Computed values

## CrTeCl (P3m1)
r2SCAN+rVV10 results
maximum eigenvalue of the hole effective-mass tensor: 11.38 m_0
splitting between the top two valence bands at the VBM: 0.00 eV
smallest splitting between the lowest and next conduction bands near the conduction band minimum: 0.66 eV
minimum VB1–VB2 splitting over states near the VBM: 0.00 eV

## FeB-type manganese monoboride (Pnma)
r2SCAN meta-GGA results
heat of formation: -0.47 eV/atom
experimental value: formation enthalpy = -75.3 kJ/mol (298 K)

## YAg3Zn2 (P6/mmm)
r2SCAN meta-GGA results
net spin moment: 0.00 Bohr magnetons per atom

## K2NaLi(SO4)2 (P3)
r2SCAN meta-GGA results
remark: without LO-TO splitting
highest Γ-point phonon frequency: 1214 cm-1

## Zr2CS MAX phase (P63/mmc)
DFT (PBEsol) results
intrinsic (phonon-limited) resistivity along the easy transport direction at 300 K: 11.23 μΩ-cm
ratio of the resistivity along the least conductive direction to that along the most conductive: 1.77
resistivity of a square wire of width 8 nm at 300 K: 35.9 μΩ-cm

## ZrGaAl2 (I4/mmm), temperature: 300
PET-OMAD, anharmonic (SCPH), on a structure that the potential relaxed and DFT didn't results
static frequency of the softest supercell mode at 300 K from SCPH with an MLIP: 34 cm-1
lowest static phonon frequency among unit-cell-doubling modes at 300 K from SCPH using a machine-learning interatomic potential: 62 cm-1
lattice anharmonicity σ for thermal plus zero-point displacements at 300 K by SCPH with a machine-learning force field: 0.16
SCPH phonon free energy at 300 K using a machine learning interatomic potential: -4.1 meV atom⁻¹
lowest temperature of dynamical stability from SCPH with an MLIP: 0.0 K

## CsAlBr4 (Pnma)
r2SCAN meta-GGA results
electronic contribution to the dielectric constant from r2SCAN: 2.76

## monoclinic Cu2SiS3 (Cc)
r2SCAN+rVV10 with independent particles and HSE06's gap results
ε∞ (IPA): 7.23
difference in optical absorption threshold between polarizations: 0.17 eV
maximum theoretical power conversion efficiency (PCE) of a solar absorber layer 500 nm thick: 10.3 %
linear absorption coefficient at a wavelength of 589 nm: 0.00 per μm

## merenskyite (palladium ditelluride)
rev-vdW-DF2 results
net spin moment: 0.00 Bohr magnetons per atom

## FeRu3 (P63/mmc)
r2SCAN, from the Fermi surface results
mean plasma frequency: 5.42 eV

## LaLuHg2 (Fm-3m)
DFT (PBEsol) results
electron-phonon-coupling-weighted log-average phonon energy: 5.0 meV
London penetration depth λL in the clean limit: 77 nm
ξ_clean: 135 nm
superconducting gap variation over the Fermi surface: 70 %
electron–phonon coupling constant times mean square phonon energy: 39 meV²

## RbKSe (P-62m)
r2SCAN+rVV10 results
min. optical phonon freq.: 31 cm-1
max. Gamma-point phonon frequency (incl. LO/TO splitting): 160 cm-1
ν(K) for oscillation in unison with its own images: 84 cm-1

## Tl2Al2Sb2O7 (P-3m1)
HSE06 hybrid DFT results
calculated minimum direct band gap: 4.23 eV
density: 5.66 g/cm³
energy relative to competing phases: 12 meV atom⁻¹

## K3NaAu2P2 (Pm)
r2SCAN+rVV10 results
lowest Γ-point optical vibrational wavenumber: 45 cm-1
max. Gamma-point phonon frequency (incl. LO/TO splitting): 337 cm-1

## LiN (Immm)
r2SCAN meta-GGA results
heat of formation: -0.38 eV/atom

## Sr2Mg2Sb3As (P4mm)
r2SCAN meta-GGA results
net spin moment: 0.00 Bohr magnetons per atom